compound & space group & system & method & result \\
\hline
InGaAlAs$_3$ & #156 & neutral Al-on-In antisite defect, vs. pure elements, 24 atoms/cell & GGA-PBE & defect formation energy -0.62 eV \\
Ba$_3$Pd$_6$P$_3$Sb$_2$As & #8 & - & PET-OMAD-S (machine-learned potential) & bulk modulus 57 GPa \\
TiNbC$_2$ & #166 & (11$\bar{2}$0) slab, film thickness 7.7 Å & GGA-PBEsol & electronic density of states near the Fermi level (within about 0.2 eV) 0.341 states/eV per atom \\
3C-silicon carbide & #216 & Sb-for-Si substitution, 1 of 16 replaced & GGA-PBE & cell length a 4.418 Å; mean dopant–neighbour distance over the 4 closest atoms 2.094 Å; relative change in volume per atom 2.671 % \\